PET-OMat-S (machine-learned potential) predicts that monoclinic In2Al2N3Sb (space group Pm, No. 6) (-1.5% equibiaxial strain in (100)) has a volume per atom of 16.7 Å³ per atom. PBEsol predicts that tetragonal Na2BF5 (space group I41/amd, No. 141) has a calculated band-gap energy of 6.47 eV. HISS+SOC predicts that tetragonal Au-In compound Au6In (space group P4/mmm, No. 123) (same cell size and shape as Au6Ag) has a calculated band-gap energy of 0.00 eV. r2SCAN+rVV10 predicts that YAu2Ge2 (space group I4/mmm) has a calculated band-gap energy of 0.00 eV. HSE06 predicts that orthorhombic ScWB2 (scandium tungsten boride) (space group Amm2, No. 38) (remark: doubtful: it includes the strain energy of another functional's geometry) has an E_f of -0.59 eV per atom. r2SCAN-L predicts that orthorhombic BeHgCdSe3 (beryllium mercury cadmium selenide) (space group Imm2, No. 44) (remark: doubtful: it includes the strain energy of another functional's geometry) has an E_f of -0.51 eV per atom. HSE06 gives orthorhombic ordered Ca4NPTe0.5Se0.5 (space group Amm2, No. 38) (remark: without LO-TO splitting) a highest-frequency Γ mode without LO–TO splitting of 514 cm^-1. r2SCAN gives monoclinic CaInAlCl4F2 (space group C2, No. 5) a mean nearest-neighbour (NN) separation for fluorine of 1.761 angstrom and a mean nearest-neighbour (NN) separation for chlorine of 2.372 angstrom. DD-r2SCANH gives monoclinic NaLiZnSiSe4 (space group Pc, No. 7) a calculated direct gap Eg,dir of 4.277 eV. HSE03 gives Ir2ZnAl (space group P4/mmm) a Debye temperature from elastic wave velocities of 406.9 K. HSE06 predicts that Ta2ZrGe6 (space group C222) has an E_f of -0.39 eV per atom. vdW-DF2 gives orthorhombic Nb-Ru compound NbRu (space group Pmmn, No. 59) (remark: doubtful: it includes the strain energy of another functional's geometry) an E_f of 0.12 eV per atom.